Calculated properties

Q: What does ωB97X-D3(BJ) give for the product complex for the gas-phase ligand-exchange reaction RuHCl3 + AlH3 → RuH2Cl2 + AlH2Cl (spin-zero state)?
A: The Al-Cl distance (bond that the reaction forms) is 2.10 Å and the Al-Cl Mayer bond order (bond that the reaction forms) is 1.17.